Computed values

We ran scalar-relativistic r2SCAN on the chlorine–nickel neutral-atom pair in isolation (spin treatment: unrestricted, state: lowest found) and found that its expectation value of S² at a separation of 0.2 Å is 0.75, its expectation value of S² at a separation of 0.25 Å is 0.75, its expectation value of S² at a separation of 0.3 Å is 3.76, its expectation value of S² at a separation of 0.35 Å is 0.76, its expectation value of S² at a separation of 0.4 Å is 0.76 and its expectation value of S² at a separation of 0.45 Å is 0.76.

We ran scalar-relativistic r2SCAN on an isolated pair of neutral Ag and Cs atoms (lowest electronic state found, spin-unrestricted) and found that its expectation value of S² at a separation of 2.4 Å is 0.00 and its expectation value of S² at a separation of 2.6 Å is 0.00.

We ran scalar-relativistic r2SCAN on the phosphorus–tellurium neutral-atom pair in isolation (spin treatment: unrestricted, state: lowest found) and found that its expectation value of S² at a separation of 0.6 Å is 0.77, its expectation value of S² at a separation of 0.7 Å is 0.76, its expectation value of S² at a separation of 0.8 Å is 0.77, its expectation value of S² at a separation of 0.9 Å is 0.77, its expectation value of S² at a separation of 1 Å is 0.76 and its expectation value of S² at a separation of 1.1 Å is 0.76.

We ran scalar-relativistic r2SCAN on the carbon–gallium neutral-atom pair in isolation (spin treatment: unrestricted, state: lowest found) and found that its expectation value of S² at a separation of 0.125 Å is 0.75, its expectation value of S² at a separation of 0.15 Å is 0.75, its expectation value of S² at a separation of 0.2 Å is 0.75, its expectation value of S² at a separation of 0.25 Å is 0.75, its expectation value of S² at a separation of 0.3 Å is 0.75 and its expectation value of S² at a separation of 0.35 Å is 0.75.

We ran scalar-relativistic r2SCAN on the arsenic–niobium neutral-atom pair in isolation (spin treatment: unrestricted, state: lowest found) and found that its expectation value of S² at a separation of 0.7 Å is 0.00, its expectation value of S² at a separation of 0.8 Å is 0.00, its expectation value of S² at a separation of 0.9 Å is 0.00, its expectation value of S² at a separation of 1 Å is 0.00, its expectation value of S² at a separation of 1.1 Å is 2.00 and its expectation value of S² at a separation of 1.2 Å is 2.00.

We ran scalar-relativistic r2SCAN on an isolated pair of neutral Fe and Ta atoms (lowest electronic state found, spin-unrestricted) and found that its expectation value of S² at a separation of 1.3 Å is 0.76, its expectation value of S² at a separation of 1.4 Å is 0.76, its expectation value of S² at a separation of 1.5 Å is 0.76, its expectation value of S² at a separation of 1.6 Å is 0.76 and its expectation value of S² at a separation of 1.8 Å is 1.49.

We ran scalar-relativistic r2SCAN on an isolated pair of neutral As and Hf atoms (lowest electronic state found, spin-unrestricted) and found that its expectation value of S² at a separation of 1.4 Å is 1.43, its expectation value of S² at a separation of 1.5 Å is 1.40, its expectation value of S² at a separation of 1.6 Å is 1.14, its expectation value of S² at a separation of 1.8 Å is 0.76, its expectation value of S² at a separation of 2 Å is 0.76 and its expectation value of S² at a separation of 2.2 Å is 0.76.

We ran scalar-relativistic r2SCAN on an isolated pair of neutral P and In atoms (lowest electronic state found, spin-unrestricted) and found that its expectation value of S² at a separation of 0.6 Å is 0.29, its expectation value of S² at a separation of 0.7 Å is 0.00, its expectation value of S² at a separation of 0.8 Å is 0.00, its expectation value of S² at a separation of 0.9 Å is 0.00, its expectation value of S² at a separation of 1 Å is 0.00 and its expectation value of S² at a separation of 1.1 Å is 0.00.